Simulation summary

* Sc3MoN4 in P2/c, (110) surface, 7.9 Å film: HSE06 E_vac − E_CBM 2.27 eV
* Ag1 Cu2 Sb2 Sr1(10-10) slab in P-3m1, 11.4 Å thick: HSE06 N(E) within ~0.2 eV of E_F 0.355 states/eV per atom
* Se6 Sn1 Ti1 Zr1 in P3m1, In_Sn center, 1 in every 4 substituted: r2SCAN+D3(BJ) unit-cell parameter a 3.724 Å, c 18.30 Å, mean dopant-site bond length (CN = 6) 2.714 Å, change in cell volume per atom -0.689 %
* As1 Ni2(111) slab in Fm-3m, 15.6 Å thick: MACE-MPA-0 (machine-learned potential) surface energy σ 0.91 J/m²
* As2 Ir1 Sc6(10-10) slab in P-62m, 19.0 Å thick: BEEF-vdW vacuum work function 3.26 eV
* Ca2 Mn1 N4 W1 in Pmn21, Ca_Mn⁰ center, relative to the pure elements, supercell of 32 atoms: r2SCAN energy of formation -1.64 eV
* γ-CsPbI3 in Pnma, (010) surface, 9.5 Å film: PBEsol surface energy σ 0.17 J/m²
* CaGeO3 perovskite in Pnma, As substituting for Ge, 1 in 8: r2SCAN substitutional energy 2.92 eV
* B1 Ga2 Ti2 Y2 in C2/m: r2SCAN+rVV10 volume per atom 19.9 Å^3/atom
* Ba1 Pt3 in C2/m, Ca_Ba center (20-fold site), 1 in every 9 substituted: r2SCAN substitutional energy 0.07 eV
* Cu4ZrS4 in I-42m, (001) surface, 16.0 Å film: HSE06 computed smallest valence-to-conduction band gap at the same k-point 2.696 eV
* ordered Ge0.75Si0.25C(010) slab in Cm, 13.0 Å thick: mBEEF valence band maximum below the vacuum level 5.14 eV
* Co1 Ge2 Ir1 Si2 in C2/m: r2SCAN N(E) within ~0.4 eV of E_F 0.345 states/eV per atom
* Co2 Ir1(11-20) slab in P-6m2, 5.2 Å thick: HISS (remark: not the ground state) N(E) within ~0.2 eV of E_F 0.169 states/eV per atom
* Ba3 Nb2 O9 Sr1 in P-3m1, Cs_Ba center (12-fold site), 1 in every 9 substituted: PBEsol (remark: doubtful: this method may have relaxed the cell to another structure than the given one) maximum local spin moment 0.057 μB
* Ga5 Pt1 Rh4(110) slab in P4/mmm, 8.3 Å thick: r2SCAN+SOC (remark: doubtful: it includes the strain energy of another functional's geometry) surface energy σ 1.38 J/m²
* Al1 Ni1 in I41/amd, Ga_Al center, 1 in every 18 substituted: MS-B86bl (remark: doubtful: it includes the strain energy of another functional's geometry) substitutional energy 0.35 eV
* Ge2 W1(101) slab in I4/mmm, 12.3 Å thick: r2SCAN+SOC vacuum work function 4.92 eV
* Mg1 N4 Zr3(100) slab in I4/mmm, 11.3 Å thick: HISS computed band gap 0.00 eV
* Mo3 N4 Ti1 in P63/mmc: LDA N(E) within ~0.4 eV of E_F 0.446 states/eV per atom
* Hf2 Ta3(001) slab in C2/m, 14.5 Å thick: PBEsol computed band gap 0.00 eV
* Au4 Ca1 Mg1 Y2 in R-3m, Ti_Ca center, 1 in every 4 substituted: HSE06 N(E) within ~0.4 eV of E_F 0.438 states/eV per atom
* Mo8 Nb1 W3(010) slab in Cmmm, 14.1 Å thick: BEEF-vdW vacuum work function 4.28 eV
* Ag1 Ba1 Na1 Se4 Sn1(100) slab in I-4, 14.8 Å thick: PET-MAD-S 1.6 (machine-learned potential) surface energy σ 0.27 J/m²
* H3 Hg1 P1 in P21/m, two-dimensional (2D) nanosheet, 2 layers thick: r2SCAN+rVV10 optical absorption of the free-standing film at λ = 589 nm 0.000 %, optical absorption of the free-standing film at λ = 193 nm 8.723 %
* Hf1 Nb1 Sn1 Ti1 in P4mm: r2SCAN+SOC N(E) within ~0.2 eV of E_F 0.650 states/eV per atom, avg. Fermi velocity v_F 3.886 10⁵ m/s
* Lu1 S4 Te2 Y3 in C2: r2SCAN polycrystalline shear wave velocity 2.365 km/s, θ_D^el 253.3 K
* Cd1 O1(100) slab in I4/mcm, 7.6 Å thick: N12-SX valence band maximum below the vacuum level 5.38 eV
* BaBi2S6 in C2/m: HSE06 unit-cell parameter a 6.693 Å, c 6.941 Å, volumetric mass density 4.610 g/cm³, mean nearest-neighbour (NN) spacing 2.666 Å, average nearest-neighbor distance around Ba (CN = 6) 3.198 Å
* O6 Ta2 Ti1(001) slab in P42/mnm, 17.8 Å thick: r2SCAN+rVV10 (remark: doubtful: it includes the strain energy of another functional's geometry) surface energy σ 1.78 J/m²
* Ba2 Bi2 In2 P1(010) slab in C2/m, 10.8 Å thick: r2SCAN (remark: doubtful) N(E) within ~0.2 eV of E_F 0.293 states/eV per atom
* Ag1 Ga2 S5 Sb1, Ru_Sb center in a sheet, 1 in every 4 substituted: PBEsol (remark: doubtful) vacuum work function 4.18 eV